Computed values

hybrid DFT (HSE06) gives a neutral Al-on-Ga antisite (site 1 of 2) in rhombohedral In4Ga2AlP7 in R3m (supercell size: 42 atoms) a calculated largest spacing between adjacent energy levels near the Fermi level of 1.669 eV and a calculated E_LUMO − E_HOMO of 1.669 eV.

DFT (r2SCAN) gives triclinic CsLiCdO2 in P-1 a CBM effective mass of 0.35 m_e.